* Ag2InBS4 in I-4: WC average electron effective mass 0.16 m_0